{"compound": "HfPoSe4", "space_group": "P2/m", "method": "r2SCAN+rVV10", "monolayer electron affinity [eV]": 4.47, "monolayer thickness between outermost atomic centers [angstrom]": 3.25, "lattice strain on going from bulk to free-standing monolayer [%]": 0.0, "basal spacing of the crystal [angstrom]": 6.20, "shortest interatomic distance between layers [angstrom]": 3.69}
{"compound": "zinc-blende GaSb", "space_group": "F-43m", "system": "interstitial H", "method": "DFT-HSE06", "remark": "the host may rearrange around H_i(-1)", "metastable (0/1−) CTL above the VBM [eV]": 0.17, "metastable (0/1−) CTL below the CBM [eV]": 0.59}
{"compound": "Ba3Ca2Si2N6", "space_group": "C2/c", "system": "Si vacancy", "method": "r2SCAN with HSE06 band edges", "ZPL (h⁺ capture at q = +1) [eV]": 1.52, "relaxation energy E_rel (hole capture, initial charge +1) [eV]": 0.49, "average phonon energy for hole capture in charge state +1 [meV]": 58, "lower bound on the Huang–Rhys factor S for hole capture in charge state +1": 8.4, "classical hole capture barrier from the configuration coordinate diagram (initial charge +1) [eV]": 0.54, "peak emission energy E_em for hole capture at charge +1 (if radiative) [eV]": 1.03}
{"compound": "YAl3N4", "space_group": "Cm", "system": "(31-3) slab, outermost layer N, subsurface YAl3N2, from the bulk band edges", "method": "DFT-HSE06", "VBM depth below vacuum [eV]": 4.87}
{"compound": "chalcopyrite MgGeSb2", "system": "vacancy on the antimony sublattice", "method": "r2SCAN+rVV10 with HSE06 band edges", "(1−/2−) CTL above the VBM [eV]": 0.97, "(1−/2−) CTL below the CBM [eV]": 0.03}
{"compound": "L10 MnPd", "space_group": "P4/mmm", "system": "Sn as a dilute alloying solute", "method": "DFT-r2SCAN", "remark": "it replaces Mn; with a chemical potential of -0.74 eV for the replaced atom", "E_sol relative to the pure solute element [eV]": 0.08}
{"compound": "WO3", "space_group": "P21/c", "system": "(010) surface, ending in W over O, from the bulk band edges", "method": "DFT-HSE06", "E_vac − E_CBM [eV]": 6.37}
{"compound": "layered hexagonal MgMoN2", "system": "cobalt-on-magnesium substitution, in the growth that favours it most", "method": "r2SCAN with HSE06 band edges", "E_f(q = 0, E_F = E_VBM) [eV]": 1.13, "E_f(q = -1, E_F = E_VBM) [eV]": 1.78}
{"compound": "V2.25Mo0.75Si", "space_group": "Pm-3n", "system": "random solid solution", "method": "DFT-r2SCAN", "volume per atom [Å3/atom]": 13.2}
{"compound": "YFe4P12", "space_group": "Im-3", "system": "(110) slab, outermost layer P, subsurface 2 P and, on the other side, outermost layer 2 P, subsurface Fe2P2", "method": "DFT-r2SCAN", "mean surface energy γ [J m-2]": 1.64, "mean surface stress (f_xx + f_yy)/2 (tension positive) [N/m]": -0.3}
{"compound": "Cd5OS4", "space_group": "I-4m2", "system": "cobalt-on-cadmium substitution, site 4e at 0 0 0.22", "method": "r2SCAN with HSE06 band edges", "remark": "further charges may be stable", "number of unpaired spins in charge state +1": 4, "number of unpaired spins in charge state 0": 3}
{"compound": "K4(H6TeO6)(P4O12)·2H2O", "space_group": "C2/c", "system": "(11-2) slab, outermost layer H (out of H2O3), subsurface O (out of K2HO2), O, H, K2HO (out of K2HO2), KO2P, HO3 (out of H2O3) and P", "method": "DFT-r2SCAN", "Δz of surface H (positive away from the slab center) [angstrom]": -0.07}